{"formula": "Ga₂Al₄O₉ (gallium aluminum oxide)", "sg": "No. 165", "xc": "HSE06", "magnetic moment per atom [Bohr magnetons per atom]": 0.00}
{"formula": "C15 Al₂Ca", "xc": "r2SCAN", "magnetic moment per atom [Bohr magnetons per atom]": 0.00}
{"formula": "Bi₂LaTe₄I", "sg": "No. 156", "xc": "optB86b-vdW", "magnetic moment per atom [Bohr magnetons per atom]": 0.00}
{"formula": "MgNiO₃ (magnesium nickel oxide)", "sg": "No. 148", "xc": "r2SCAN+U+rVV10", "magnetic moment per atom [Bohr magnetons per atom]": 0.00}
{"formula": "Ti₇N₈ (titanium nitride)", "sg": "No. 225", "xc": "r2SCAN", "magnetic moment per atom [Bohr magnetons per atom]": 0.00}
{"formula": "PbNb₂O₆ (lead metaniobate)", "sg": "No. 162", "xc": "r2SCAN", "magnetic moment per atom [Bohr magnetons per atom]": 0.00}
{"formula": "Er₂BiThO₄ (erbium bismuth thorium oxide)", "sg": "No. 123", "xc": "r2SCAN", "remark": "4f moments left out", "magnetic moment per atom [Bohr magnetons per atom]": 0.00}
{"formula": "RuVO₄ (ruthenium vanadium oxide)", "sg": "No. 4", "xc": "r2SCAN", "magnetic moment per atom [Bohr magnetons per atom]": 0.00}